Calculated properties

α-cristobalite SiO2(101) with 4.9 single silanols per nm², reaction O-SiH3* + NH3 → O-SiH2(NH2)* + H2 (co-reactant's ligand exchange; following O-H* + SiH3(NiPr2) → O-SiH3* + HNiPr2; the grafted Si is bonded to one O of the surface), 1.63 nm² cell
functional: ωB97M-V//r2SCAN+rVV10 with a CCSD(T) cluster correction
remark: not checked against measurements
binding energy before reaction (negative if bound): -0.65 eV
E_rxn (separated products vs. separated reactants): -0.86 eV
energy of reaction from isolated reactants to adsorbed products, before any product desorbs: -0.93 eV
product desorption energy: 0.07 eV